DFT results

[DD-RSH-CAM] Si2CN4 (space group Aea2), Al_i: nearest-neighbour Al–N distance, charge state +3 = 1.92 angstrom, nearest-neighbour Al–N distance, charge state +2 = 1.88 angstrom, nearest-neighbour Al–N distance, charge state +1 = 1.80 angstrom, nearest-neighbour Al–N distance, charge state 0 = 1.86 angstrom, nearest-neighbour Al–N distance, charge state -1 = 1.88 angstrom, nearest-neighbour Al–N distance, charge state -3 = 1.94 angstrom
[r2SCAN] orthorhombic Ta3N5, Al_Ta, 8f site, 6-fold N coordination, ⟨d⟩ = 2.09 Å: nearest-neighbour Al–N distance, charge state +2 = 1.87 angstrom, magnitude of the Al displacement from its lattice site for defect charge +2 = 0.60 angstrom